optB88-vdW//r2SCAN+rVV10 gives the reaction MoCl5 → MoCl4* + Cl* at a full inhibitor layer of (dimethylamino)trimethylsilane (bound by SiMe3(NMe2) → SiC3H9* + C2H6N*; 1.1 per nm²), less one molecule per cell, on (2×2)-O/Ru(0001) with 1/4 ML of O at hcp sites (cell footprint 1.76 nm²) (remark: not checked against measurements; an unconfirmed saddle; other bonds change too) a TS energy relative to separated reactants of -3.54 eV, an ETS − EIS, with the adsorbed state as initial state (IS) of 0.43 eV and a TS energy on the inhibited surface relative to that on the uninhibited surface, each at its best site of -0.05 eV. optB88-vdW//r2SCAN+rVV10 gives the reaction MoCl5 → MoCl4(Cl)* + Cl* (in which the surface's Si-Cl bond parts, with what it took from the surface in brackets) on (101)-oriented α-cristobalite SiO2 capped with 4.9 Cl atoms per nm² of surface (cell footprint 1.63 nm²) (remark: r2SCAN+rVV10 missed its lab check on barriers) an ETS − EIS, with the adsorbed state as initial state (IS) of 1.35 eV and a TS energy relative to separated reactants of 0.82 eV. transition-state theory on rev-vdW-DF2//r2SCAN+rVV10 gives the reaction SiH3(NSi2H6) → SiH2(NSi2H6)* + H* at a full inhibitor layer of aniline (bound by aniline → C6H6N* + ½ H2; 4.5 per nm²) on clean TiN(100) surface (10 Pa gas pressure, 1.78 nm² cell) (remark: not checked against measurements; assumes that the H is carried off; its electronic state is in doubt; with estimated vibrations) a log10 of the net turnover frequency in s⁻¹ at 150 °C, neglecting competing reactions of -21.9, a log10 of the net turnover frequency in s⁻¹ at 250 °C, neglecting competing reactions of -18.5 and a log10 of the net turnover frequency in s⁻¹ at 350 °C, neglecting competing reactions of -16.1. transition-state theory on optB88-vdW//r2SCAN+rVV10 predicts that the reaction [C2H2N3]* + HfCp(NMe2)3 → NMe2* + [C2H2N3]Hf(C5H5)(NMe2)2* (HfCp(NMe2)3 = (cyclopentadienyl)tris(dimethylamido)hafnium) at a full inhibitor layer of 1,2,4-triazole (bound by triazole + OH* → C2H2N3* + H2O; 4.2 per nm²), less one molecule per cell, on a-HfO2 slab with 6.7 surface OH per nm² (10 Pa gas pressure, 1.19 nm² cell) (remark: not checked against measurements; an unconfirmed saddle; one patch of a glass that a learned potential made; the product can fall back, so it assumes a further step that takes 1 s; with estimated vibrations) has a log10 of the net turnover frequency in s⁻¹ at 150 °C, neglecting competing reactions of -10.6, a log10 of the net turnover frequency in s⁻¹ at 250 °C, neglecting competing reactions of -11.2 and a log10 of the net turnover frequency in s⁻¹ at 350 °C, neglecting competing reactions of -12.4. transition-state theory on rev-vdW-DF2//r2SCAN+rVV10 gives the reaction [C4H7O]* + Mo(cht)(CO)3 → [C4H7O]Mo(cht)(CO)2* + CO (Mo(cht)(CO)3 = tricarbonyl(cycloheptatriene)molybdenum) at a full inhibitor layer of butanal (bound by butanal → C4H7O* + ½ H2; 4.0 per nm²) on bare W(110) surface (10 Pa gas pressure, 1.48 nm² cell) (remark: not checked against measurements; a spectator ligand has slipped on or left its metal; an unconfirmed saddle; the top may be a constrained point on the way into the layer; with estimated vibrations) a log10(k/s⁻¹) from the adsorbed state at 250 °C of -12.0. r2SCAN+rVV10 predicts that the reaction Ru(dmbd)(CO)3 → RuC9H10O3* (in which the surface's Si-N bond parts; Ru(dmbd)(CO)3 = tricarbonyl(2,3-dimethylbutadiene)ruthenium) on a-Si3N4 with 4.3 F/nm² and 4.3 NH/nm² (cell footprint 1.16 nm²) (remark: its edge-sharing tetrahedra may be unusually reactive; one patch of a glass that a learned potential made; the slab has a lower form) has a product-state length of the newly formed O–Si bond of 1.65 Å and a product-state length of the newly formed C–N bond of 1.36 Å. r2SCAN+rVV10 gives the reaction [C3H2N2]H* + Ru(EtCp)2 → [C3H2N2]Ru(EtCp)* + EtCpH (Ru(EtCp)2 = bis(ethylcyclopentadienyl)ruthenium) at a full inhibitor layer of imidazole (bound by imidazole → C3H3N2* + ½ H2; 6.1 per nm²) on bare Cu(111) surface (cell footprint 1.48 nm²) (remark: not checked against measurements; from a constrained structure, not a true saddle) a TS energy relative to separated reactants of 4.77 eV and an ETS − EIS, with the adsorbed state as initial state (IS) of 5.45 eV. rev-vdW-DF2//r2SCAN+rVV10 predicts that the reaction Si-H* + Hf(NEtMe)4 → Si-NEtMe* + HfH(NEtMe)3 (Hf(NEtMe)4 = tetrakis(ethylmethylamido)hafnium) on Si0.5Ge0.5(100)-(2×1) slab with one H adsorbed on each atom of the surface dimers (cell footprint 1.22 nm²) (remark: r2SCAN+rVV10 missed its lab check on barriers; a lower path may exist; crowded by its periodic images; one random arrangement of the alloy) has an ETS − EIS, with the adsorbed state as initial state (IS) of 0.88 eV and a TS energy relative to separated reactants of 0.10 eV.